DFT results

Q: What does GGA-PBE give for Ga4NP3 in P-4m2?
A: The volume is 18 Å³/atom.

Task: estimate the MACE-MPA-0 (machine-learned potential) result for InAl2As2Sb in No. 44 (-1% uniaxial strain along [001]).
Answer: volume 27 Å³/atom